Si0.5Ge0.5(100) with Si–OH and Ge–H on every dimer, alternating between the two sides of the row, etch step (*Ge)(*GeH)(*Si)Si(OH) + H2O(g) → (*Ge)(*GeH)Si(OH)2 + *SiH (H2O breaking the Si-Si back bond), initial coordination shell of Si: O at 1.66 Å, Si at 2.36 Å, two Ge at 2.40 and 2.47 Å, rupture of the 2.36 Å bond, supercell area 1.22 nm²; transition-state theory on HSE06-D3(BJ)//r2SCAN+rVV10 (remark: r2SCAN+rVV10 missed its lab check on barriers; one random arrangement of the alloy); log10 of the rate of passage through the TS in s⁻¹ per free site from the gas-phase reactant at 1 Torr and 25 °C -16.6; log10 of the rate of passage through the TS in s⁻¹ per free site from the gas-phase reactant at 1 Torr and 250 °C -8.8; log10 of the rate of passage through the TS in s⁻¹ per free site from the gas-phase reactant at 1 Torr and 600 °C -4.6; log10(k/s⁻¹) for barrier crossing from the adsorbed state at 25 °C -15.6; log10(k/s⁻¹) for barrier crossing from the adsorbed state at 250 °C -3.7; log10(k/s⁻¹) for barrier crossing from the adsorbed state at 600 °C 2.6
single W atom adsorbed on clean ZrN(100), no reaction with the surface; GGA-PBEsol (remark: the same calculation in r2SCAN+rVV10 missed its lab check); E_bind vs. free atom (> 0 if bound) 4.79 eV
Al in Fm-3m, Lomer edge dislocation, Burgers vector 1/2⟨110⟩, line along ⟨110⟩, glide plane (001), core structure: compact, dipole array with cores 42 Å apart; r2SCAN on PBEsol geometries (remark: not checked against measurements); total dislocation energy per unit length, core plus elastic 0.897 eV/Å
In-Ga-Zn oxide (amorphous, 1:3:6 metal atomic ratio), O atom (neighbours Ga at 1.79 Å (which has 4 O), Zn at 1.89 Å (4 O), Zn at 1.97 Å (5 O)), quenched sample no. 2, free of defects; LAK ΔSCF on r2SCAN geometries (remark: not checked against measurements; a learned potential made the glass); O 1s XPS binding energy shift vs. the mean over O atoms in the defect-free film -0.09 eV
CH3Cl* dissociation to CH3* and Cl* on C54-phase TiSi2(131) with mixed Si/Ti termination (indexed with a < b < c); harmonic transition-state theory on rev-vdW-DF2 (remark: this method missed its lab check on barriers); lg(k_fwd/s⁻¹) at 200 °C 8.4; lg(k_fwd/s⁻¹) at 300 °C 9.4; lg(k_fwd/s⁻¹) at 400 °C 10.1; log10 of the reverse rate constant in s⁻¹ at 300 °C, per site at unit coverages -6.2; log10 of the reactive sticking coefficient at 300 °C 0.0
non-crystalline InGaZnO4, O atom (bonded to 1 In, 1 Ga and 2 Zn; 2.58 Å from the defect) at an O vacancy holding two H (charge 0; as two H on metals; the missing O was bonded to 3 In and 1 Zn; nearest metals Zn at 1.9 Å, In at 2.2 Å, In at 2.2 Å, In at 2.3 Å and Zn at 3.0 Å); LAK on r2SCAN geometries (remark: such values missed their lab check; a learned potential made the glass); ¹⁷O quadrupolar coupling constant C_Q 3.31 MHz
CH3CH2CHC* on Co(0001); optB88-vdW//rev-vdW-DF2 (remark: the same calculation in rev-vdW-DF2 missed its lab check); formation energy relative to CH4(g) and H2(g) 2.97 eV
Bi_4 on Ru(0001)-(2×2)-O (0.25 ML, hcp sites), no reaction with the surface; RPBE (remark: the same calculation in r2SCAN+rVV10 missed its lab check; a larger cell may hold a lower, longer shape); energy of the heaped or upright form less the flat-lying form 1.57 eV
Cl2/hydroxylated α-Al2O3(0001), bridging OH density 15.3 nm⁻², adsorbed as the whole molecule, 0.73 per square nanometre; r2SCAN+rVV10; E_def(surface) 0.08 eV; distortion energy of the adsorbate, E_dist,ads 0.08 eV; interaction energy of the deformed adsorbate and surface -0.79 eV; nonlocal dispersion component of E_ads -0.15 eV; ΔE_ZPE on adsorption 0.02 eV; highest harmonic vibrational frequency of the adsorbate 416 cm-1
(111)-oriented bixbyite In2O3 hydroxylated to 3.4 bridging OH per nm² and then covered with 0.6 adsorbed HF per nm², removal of one surface atom as H2O(g), simulation cell with a 1.78 nm² cross-section parallel to the surface; rev-vdW-DF2//r2SCAN+rVV10 (remark: not checked against measurements; an upper bound); lowest removal energy found among the sites, with any ligands supplied by the surface 1.29 eV
gas-phase dissociative electron attachment e⁻ + Si(NMe2)(OMe)3 → Si(NMe2)(OMe)2⁻ + OCH3; B2GP-PLYP-D3(BJ)//ωB97X-D3(BJ) (remark: not checked against measurements); reaction threshold energy from thermochemistry at 0 K 4.08 eV
perovskite-phase CaTiO3 with 2 yttrium substituted for titanium and 1 oxygen vacancy for every 8 formula units, lowest-energy configuration found, zero stress, space group P1, pseudocubic axes with a ≤ b ≤ c; PBEsol on r2SCAN+rVV10 geometries (remark: not checked against measurements); a-axis Born effective charge averaged over the Ti atoms 5.62 e; mean Born effective charge Z*_bb of Ti 5.37 e; average c-axis Born charge of titanium 4.73 e; a-axis Born effective charge averaged over the O atoms -2.69 e; mean Born effective charge Z*_bb of O -2.63 e; average c-axis Born charge of oxygen -2.51 e